anti-Ruddlesden–Popper Ba4As2O [#139] | r2SCAN+rVV10 | m_e* (DOS): 0.33 m₀ | effective density of states in the conduction band at 300 K: 4.7e+18 cm⁻³ | energy separation between the two lowest conduction bands: 0.51 eV | effective mass of holes: 0.45 m₀ | hole density-of-states effective mass: 0.99 m₀ | N_v at 300 K: 2.5e+19 cm⁻³
RuScH3 [#36] | r2SCAN | m_e* (DOS): 5.3 m₀ | effective density of states in the conduction band at 300 K: 3.1e+20 cm⁻³ | energy separation between the two lowest conduction bands: 0.00 eV | effective mass of holes: 2.8 m₀ | hole density-of-states effective mass: 5.5 m₀ | N_v at 300 K: 3.2e+20 cm⁻³
CsIO3 [#31] | r2SCAN | m_e* (DOS): 0.70 m₀ | effective density of states in the conduction band at 300 K: 1.5e+19 cm⁻³ | energy separation between the two lowest conduction bands: 0.31 eV | effective mass of holes: 1.1 m₀ | hole density-of-states effective mass: 1.0 m₀ | N_v at 300 K: 2.7e+19 cm⁻³
DyNbO4 [C2/c] | r2SCAN | m_e* (DOS): 3.6 m₀ | effective density of states in the conduction band at 300 K: 1.7e+20 cm⁻³ | energy separation between the two lowest conduction bands: 0.00 eV | effective mass of holes: 2.2 m₀ | hole density-of-states effective mass: 2.7 m₀ | N_v at 300 K: 1.1e+20 cm⁻³
ZnLaAsO [#166] | r2SCAN | m_e* (DOS): 0.54 m₀ | effective density of states in the conduction band at 300 K: 1e+19 cm⁻³ | energy separation between the two lowest conduction bands: 0.01 eV | effective mass of holes: 0.55 m₀ | hole density-of-states effective mass: 1.4 m₀ | N_v at 300 K: 4.1e+19 cm⁻³
C2H2N4O3 [P21/c] | r2SCAN+rVV10 | m_e* (DOS): 9.3 m₀ | effective density of states in the conduction band at 300 K: 7.1e+20 cm⁻³ | energy separation between the two lowest conduction bands: 0.00 eV | effective mass of holes: 10 m₀ | hole density-of-states effective mass: 13 m₀ | N_v at 300 K: 1.2e+21 cm⁻³
C24H34N2O12 [P-1] | r2SCAN+rVV10 | m_e* (DOS): 9.5 m₀ | effective density of states in the conduction band at 300 K: 7.3e+20 cm⁻³ | energy separation between the two lowest conduction bands: 0.04 eV | effective mass of holes: 9.7 m₀ | hole density-of-states effective mass: 11 m₀ | N_v at 300 K: 8.9e+20 cm⁻³
C15H13BrN2 [#2] | r2SCAN+rVV10 | m_e* (DOS): 4.4 m₀ | effective density of states in the conduction band at 300 K: 2.3e+20 cm⁻³ | energy separation between the two lowest conduction bands: 0.02 eV | effective mass of holes: 27 m₀ | hole density-of-states effective mass: 14 m₀ | N_v at 300 K: 1.3e+21 cm⁻³
MoBi2SbO8 [#65] | r2SCAN+U | m_e* (DOS): 1.7 m₀ | effective density of states in the conduction band at 300 K: 5.7e+19 cm⁻³ | spacing of the two lowest conduction bands in the spin channel of the CBM: 0.18 eV | effective mass of holes: 0.69 m₀ | hole density-of-states effective mass: 1.5 m₀ | N_v at 300 K: 4.6e+19 cm⁻³
Tl2SrNb2O7 [C2/m] | r2SCAN+rVV10 | m_e* (DOS): 1.3 m₀ | effective density of states in the conduction band at 300 K: 3.9e+19 cm⁻³ | energy separation between the two lowest conduction bands: 0.09 eV | effective mass of holes: 1.1 m₀ | hole density-of-states effective mass: 1.7 m₀ | N_v at 300 K: 5.8e+19 cm⁻³
NaLiNb2Se4 [P-3m1] | r2SCAN | m_e* (DOS): 2.1 m₀ | effective density of states in the conduction band at 300 K: 7.6e+19 cm⁻³ | energy separation between the two lowest conduction bands: 0.52 eV | effective mass of holes: 0.70 m₀ | hole density-of-states effective mass: 0.69 m₀ | N_v at 300 K: 1.4e+19 cm⁻³
LiY2CrO6 [P21/c] | r2SCAN+U | m_e* (DOS): 5.5 m₀ | effective density of states in the conduction band at 300 K: 3.3e+20 cm⁻³ | spacing of the two lowest conduction bands in the spin channel of the CBM: 0.00 eV | ΔE from CBM to opposite-spin CBM: 0.97 eV | effective mass of holes: 3.8 m₀ | hole density-of-states effective mass: 4.6 m₀
C16H36Ag2N4O5 [#5] | r2SCAN+rVV10 | m_e* (DOS): 2.0 m₀ | effective density of states in the conduction band at 300 K: 7.1e+19 cm⁻³ | energy separation between the two lowest conduction bands: 0.10 eV | effective mass of holes: 6.8 m₀ | hole density-of-states effective mass: 8.8 m₀ | N_v at 300 K: 6.6e+20 cm⁻³
GaCdSbO5 [#15] | r2SCAN | m_e* (DOS): 0.26 m₀ | effective density of states in the conduction band at 300 K: 3.4e+18 cm⁻³ | energy separation between the two lowest conduction bands: 3.57 eV | effective mass of holes: 4.2 m₀ | hole density-of-states effective mass: 6.5 m₀ | N_v at 300 K: 4.2e+20 cm⁻³
CrCaP2O7 [#2] | r2SCAN+U | m_e* (DOS): 2.4 m₀ | effective density of states in the conduction band at 300 K: 9.2e+19 cm⁻³ | spacing of the two lowest conduction bands in the spin channel of the CBM: 0.00 eV | ΔE from CBM to opposite-spin CBM: 1.17 eV | effective mass of holes: 31 m₀ | hole density-of-states effective mass: 15 m₀
NiSb2F8·6H2O [#14] | r2SCAN+U+rVV10 | m_e* (DOS): 8.7 m₀ | effective density of states in the conduction band at 300 K: 6.4e+20 cm⁻³ | spacing of the two lowest conduction bands in the spin channel of the CBM: 0.00 eV | ΔE from CBM to opposite-spin CBM: 0.34 eV | effective mass of holes: 28 m₀ | hole density-of-states effective mass: 8.1 m₀
SeS [C2] | r2SCAN+rVV10 | m_e* (DOS): 2.1 m₀ | effective density of states in the conduction band at 300 K: 7.6e+19 cm⁻³ | energy separation between the two lowest conduction bands: 0.12 eV | effective mass of holes: 1.0 m₀ | hole density-of-states effective mass: 2.0 m₀ | N_v at 300 K: 7.4e+19 cm⁻³
double perovskite NbLuCa2O6 | r2SCAN | m_e* (DOS): 1.2 m₀ | effective density of states in the conduction band at 300 K: 3.3e+19 cm⁻³ | energy separation between the two lowest conduction bands: 0.06 eV | effective mass of holes: 2.5 m₀ | hole density-of-states effective mass: 4.4 m₀ | N_v at 300 K: 2.3e+20 cm⁻³
C5H12ClGaO [P21/c] | r2SCAN+rVV10 | m_e* (DOS): 0.56 m₀ | effective density of states in the conduction band at 300 K: 1e+19 cm⁻³ | energy separation between the two lowest conduction bands: 0.41 eV | effective mass of holes: 2.0 m₀ | hole density-of-states effective mass: 3.9 m₀ | N_v at 300 K: 1.9e+20 cm⁻³
β-ReCl4 | r2SCAN+rVV10 | m_e* (DOS): 16 m₀ | effective density of states in the conduction band at 300 K: 1.5e+21 cm⁻³ | spacing of the two lowest conduction bands in the spin channel of the CBM: 0.00 eV | effective mass of holes: 11 m₀ | hole density-of-states effective mass: 16 m₀ | N_v at 300 K: 1.6e+21 cm⁻³
Zn2SrNa2O4 [#12] | r2SCAN | m_e* (DOS): 0.41 m₀ | effective density of states in the conduction band at 300 K: 6.5e+18 cm⁻³ | energy separation between the two lowest conduction bands: 3.26 eV | effective mass of holes: 3.2 m₀ | hole density-of-states effective mass: 4.7 m₀ | N_v at 300 K: 2.6e+20 cm⁻³
AlBiSCl4 [#82] | r2SCAN+rVV10 | m_e* (DOS): 8.2 m₀ | effective density of states in the conduction band at 300 K: 5.9e+20 cm⁻³ | energy separation between the two lowest conduction bands: 0.02 eV | effective mass of holes: 28 m₀ | hole density-of-states effective mass: 16 m₀ | N_v at 300 K: 1.6e+21 cm⁻³
BaSeO4 [P21/c] | r2SCAN | m_e* (DOS): 0.56 m₀ | effective density of states in the conduction band at 300 K: 1.1e+19 cm⁻³ | energy separation between the two lowest conduction bands: 0.87 eV | effective mass of holes: 8.6 m₀ | hole density-of-states effective mass: 7.9 m₀ | N_v at 300 K: 5.6e+20 cm⁻³
CeNpS3 [Pnma] | r2SCAN | m_e* (DOS): 0.91 m₀ | effective density of states in the conduction band at 300 K: 2.2e+19 cm⁻³ | spacing of the two lowest conduction bands in the spin channel of the CBM: 0.21 eV | hole density-of-states effective mass: 24 m₀ | N_v at 300 K: 3e+21 cm⁻³ | VB1–VB2 splitting in the spin channel of the VBM: 0.00 eV
CaAcPH2 [Cmcm] | r2SCAN | m_e* (DOS): 0.59 m₀ | effective density of states in the conduction band at 300 K: 1.1e+19 cm⁻³ | energy separation between the two lowest conduction bands: 0.48 eV | effective mass of holes: 0.35 m₀ | hole density-of-states effective mass: 0.51 m₀ | N_v at 300 K: 9.1e+18 cm⁻³
Zr6RhBr15 [#229] | r2SCAN+rVV10 | m_e* (DOS): 3.3 m₀ | effective density of states in the conduction band at 300 K: 1.5e+20 cm⁻³ | energy separation between the two lowest conduction bands: 0.00 eV | effective mass of holes: 0.87 m₀ | hole density-of-states effective mass: 1.6 m₀ | N_v at 300 K: 5.2e+19 cm⁻³
YTlGeBr6 [#149] | r2SCAN+rVV10 | m_e* (DOS): 4.3 m₀ | effective density of states in the conduction band at 300 K: 2.2e+20 cm⁻³ | energy separation between the two lowest conduction bands: 0.08 eV | effective mass of holes: 1.6 m₀ | hole density-of-states effective mass: 1.6 m₀ | N_v at 300 K: 5e+19 cm⁻³
Fe7Se8 [P3121] | r2SCAN | m_e* (DOS): 1.7 m₀ | effective density of states in the conduction band at 300 K: 5.5e+19 cm⁻³ | spacing of the two lowest conduction bands in the spin channel of the CBM: 0.00 eV | ΔE from CBM to opposite-spin CBM: 0.13 eV | effective mass of holes: 2.5 m₀ | hole density-of-states effective mass: 4.0 m₀
RbRu2(P2O7)2 [P-1] | r2SCAN | m_e* (DOS): 11 m₀ | effective density of states in the conduction band at 300 K: 9.6e+20 cm⁻³ | spacing of the two lowest conduction bands in the spin channel of the CBM: 0.09 eV | effective mass of holes: 3.4 m₀ | hole density-of-states effective mass: 6.1 m₀ | N_v at 300 K: 3.8e+20 cm⁻³
TlSm2F7 [Cmmm] | r2SCAN | m_e* (DOS): 1.9 m₀ | effective density of states in the conduction band at 300 K: 6.5e+19 cm⁻³ | energy separation between the two lowest conduction bands: 0.77 eV | effective mass of holes: 8.4 m₀ | hole density-of-states effective mass: 8.4 m₀ | N_v at 300 K: 6.1e+20 cm⁻³
C4H6LiN3O6 [#2] | r2SCAN+rVV10 | m_e* (DOS): 4.2 m₀ | effective density of states in the conduction band at 300 K: 2.2e+20 cm⁻³ | energy separation between the two lowest conduction bands: 0.54 eV | effective mass of holes: 7.7 m₀ | hole density-of-states effective mass: 14 m₀ | N_v at 300 K: 1.3e+21 cm⁻³
CeV2O9I [#57] | r2SCAN | m_e* (DOS): 15 m₀ | effective density of states in the conduction band at 300 K: 1.4e+21 cm⁻³ | spacing of the two lowest conduction bands in the spin channel of the CBM: 0.00 eV | ΔE from CBM to opposite-spin CBM: 0.01 eV | hole density-of-states effective mass: 24 m₀ | N_v at 300 K: 2.9e+21 cm⁻³